[rev-vdW-DF2] BN (space group P-6m2), started as WC type: formation energy = 1.17 eV/atom [lab value: BN (phase not stated): formation enthalpy -60.7 kcal/mol (powder, 298 K, combustion calorimetry)]
[rev-vdW-DF2] SnZnS2 (space group P-6m2): formation energy = -0.53 eV/atom
[DFT (PBE)] cubic TiWCo4 (space group F-43m): formation energy = -0.11 eV/atom
[r2SCAN meta-GGA] trigonal Ga3P2As (space group P3m1) (remark: doubtful: it includes the strain energy of another functional's geometry): formation energy = -0.48 eV/atom
[PET-OMat-S (machine-learned potential)] trigonal AuCoSn2 (space group P3m1): formation energy = -0.12 eV/atom
[optB88-vdW] hexagonal NbSiC2 (space group P6_3mc) (remark: doubtful: it includes the strain energy of another functional's geometry): formation energy = 0.06 eV/atom
[r2SCAN meta-GGA] orthorhombic MoVN2 (space group Pmm2): formation energy = -0.90 eV/atom
[SCAN] trigonal Ta2S3Se (space group P3m1) (remark: doubtful: it includes the strain energy of another functional's geometry): formation energy = -1.09 eV/atom
[DFT-LDA] trigonal In2GaNAs2 (space group P3m1) (remark: doubtful: it includes the strain energy of another functional's geometry): formation energy = 0.02 eV/atom
[MACE-MPA-0 (machine-learned potential)] triclinic Sc8InGaN10 (space group P-1): formation energy = -1.52 eV/atom
[DFT (PBEsol)] hexagonal WCrAlC (space group P6_3mc): formation energy = -0.14 eV/atom
[DFT-LDA] rhombohedral Na2TaNbO6 (space group R3) (remark: doubtful: it includes the strain energy of another functional's geometry): formation energy = -2.97 eV/atom